Within rev-vdW-DF2, additional C adatom on Mo(321) already carrying 9.0 C atoms/nm² (slab cell with a surface area of 1.11 nm²) (remark: the surface itself rearranges; the layer rearranges into a higher form than its reference, and a lower one may exist; the search may have missed a lower arrangement of the layer; may include a further rebuilding of the surface) is found to have a shortest bond from adsorbate C to surface Mo of 2.04 Å.

benzotriazole adsorbed on bare β-Mo2N(001) (0.69 intact molecules per nm²) was studied in r2SCAN+rVV10 (remark: the surface is metastable, as it has a lower form), where its shortest bond from adsorbate C to surface Mo equals 2.27 Å, its shortest bond from adsorbate N to surface Mo equals 2.17 Å, its largest change in N-N bond length on adsorption equals 0.153 Å, its largest change in C-N bond length on adsorption equals 0.078 Å and its largest change in C-C bond length on adsorption equals 0.066 Å.